First-principles data

With r2SCAN+rVV10, we obtain for Cr on Ga's site in zinc-blende GaSb in F-43m a Cr–Sb nearest-neighbour bond length for charge 0 of 2.63 Å, a Cr displacement from the ideal lattice site, charge state 0 of 0.01 Å, a Cr–Sb nearest-neighbour bond length for charge -1 of 2.64 Å and a Cr displacement from the ideal lattice site, charge state -1 of 0.03 Å. Calculations on the splitting of a free TaH2F2 molecule into neutral TaHF2 and H fragments with r2SCAN-D4//ωB97X-D3(BJ) (remark: not checked against measurements; a ground state's spin is unsure) yield a bond dissociation energy at 0 K of 2.99 eV. Calculations on clean beta-phase Mo2N(001) substrate after Mo(C6H6)2 adsorption (coverage 0.69 per nm², intact) with vdW-DF2 (remark: the same calculation in r2SCAN+rVV10 missed its lab check; partly dissociated, with a bond stretched by over 18%; the surface is metastable, as it has a lower form) yield an Ead (negative values indicate attraction to the surface) of -1.24 eV. Calculations on HBr-induced splitting of In(OH)2(H2O)-AsH2 (InAs model cluster) at its In–As bond under aqueous conditions (3 further explicit waters, etchant at 1 mol/L, its parts already together, a path on which the metal first binds the new group) with LC-ωPBE-D3(BJ)/SMD//B3LYP-D4 (remark: this method missed its lab check; the change with temperature is unreliable; the metal has fewer neighbors than in many solids, so may react far more easily than its film; the metal may hold too few waters; ωB97M-V's barriers on metals are below measured ones) yield a log10 of the per-bond transition state theory rate in s⁻¹ at 80 °C with 1 M preformed etchant complex of -0.2. Calculations on the gas-phase reaction CH2C(OH)CHCO → CH2CCCO + H2O with PBE0-D3(BJ) (remark: the same calculation in ωB97M-V missed its lab check on main-group barriers) yield a single-step activation enthalpy at 298 K of 253.2 kJ mol⁻¹ and a ΔS‡(298 K, 1 bar), single step of 6 J/(mol K). Calculations on the 96 O atoms in amorphous mixed oxide of indium, gallium and zinc in the atomic proportions 3:1:2 (defect-free, quenched sample 2) with r2SCAN (remark: such values missed their lab check; a learned potential made the glass) yield an average absolute nuclear quadrupole coupling constant C_Q of ¹⁷O across all sites of 3.21 MHz, an average absolute nuclear quadrupole coupling constant (C_Q) of ¹⁷O for the 32 sites with 3-fold metal coordination of 4.52 MHz and an average absolute nuclear quadrupole coupling constant (C_Q) of ¹⁷O for the 64 sites with 4-fold metal coordination of 2.55 MHz. Calculations on Te-substituted 4H-SiC (P63mc, 6.25% of Si atoms replaced, dopant density 3.0×10²¹ cm⁻³) (periodic array of neutral dopants, site beside 4 C (quasi-cubic), at the undoped r2SCAN lattice, site symmetry m, no spin-orbit coupling) with TASK on r2SCAN geometries (remark: not checked against measurements; its carriers are neither clearly free nor bound) yield a ΔE on doping of the lowest split VBM level of -0.204 eV, a lowest-sublevel spectral weight of the split valence band edge Ev of 17 %, an energy of the second-lowest VBM-derived level in the doped crystal relative to the undoped VBM of -0.118 eV and a VBM spectral weight (second split component from the bottom) of 74 %. With PBEsol on r2SCAN geometries, we obtain for substitutional Sn solute on the Zr site at the (0001) deformation fault (I2) in zirconium in P63/mmc (remark: not checked against measurements) a ΔE_seg (site adjacent to the fault plane, nearest position, negative = segregation favored) of -0.255 eV. With DD-RSH-CAM, we obtain for P at the Zr position in HZO in P21 (an ordered alloy) a P–O nearest-neighbour bond length for charge +1 of 1.54 Å, a P displacement from the ideal lattice site, charge state +1 of 0.26 Å, a P–O nearest-neighbour bond length for charge -1 of 1.63 Å and a P displacement from the ideal lattice site, charge state -1 of 0.62 Å. Calculations on Al/Ta-substituted SrTiO3 in the perovskite structure (1 Ti-site Al and 1 Ti-site Ta per 4 f.u.) (lowest arrangement found, stress-free, space group P4/m) with DD-PBE0 on r2SCAN+rVV10 geometries (remark: not checked against measurements) yield a calculated VBM–CBM gap of 3.5 eV. Calculations on the aqueous cleavage of the Si-O bond of Si(OH)2(O⁻)-OSiH3 (a cluster model of SiO2 in an alkali) by HF2⁻ (3 further explicit waters, etchant at 1 mol/L, associative path) with LC-ωPBE-D3(BJ)/SMD//B3LYP-D4 (remark: this method missed its lab check; the change with temperature is unreliable; continuum solvation is poor at so high a charge) yield a base-10 logarithm of the per-bond Eyring rate in s⁻¹ at 80 °C and an etchant concentration of 1 mol L⁻¹ of 3.2. Calculations on the reaction Si-C + H2O → Si-OH + H-C of one molecule with one Si-C bond in hybrid organosilica glass (SiCOH) with CH2 substituted for one in four bridging oxygens (simulation cell Si32C16O48H32) (at one 1.86 Å bond picked as typical, with the attacked Si bonded to 2 O and 2 C, and the leaving C to 2 H and 2 Si at angles of 108°, 110° and 118° to the bond, in the product) with r2SCAN+rVV10 (remark: the glass is a bond-switching model) yield a net atomic charge on the attacked Si (Bader) of 3.13 e, a Bader charge on the leaving C atom of -0.77 e, a QTAIM charge of the molecule's O atom of -1.44 e and a QTAIM charge of the transferred H atom of 0.03 e.